Simulation summary

compound; case; method; remark; result
O vacancy with added F near the interface of amorphous Al2O3 on SnO(001); 1.1 Å into the a-Al2O3 from interface 1; HSE06+D3(BJ); "one site in one model; this method missed its lab check"; isotropic part of the 27Al hyperfine tensor at the atom with the largest spin, charge state 0 1180.6 MHz
O vacancy decorated with 2 H atoms near the amorphous HfO2/amorphous Al2O3 interface; 0.1 Å into the a-Al2O3 from interface 1; HSE06; "one site in one model; the passivant doesn't stay bonded at the defect; this method missed its lab check"; isotropic part of the 27Al hyperfine tensor at the atom with the largest spin, charge state +3 720.4 MHz
V_O–H complex near the Al2O3/GaN(0001) interface; depth 4.8 Å in a-Al2O3 from interface 1 with the Ga face (0001) of GaN; HSE06; "one site in one model; this method missed its lab check"; isotropic part of the 27Al hyperfine tensor at the atom with the largest spin, charge state 0 923.3 MHz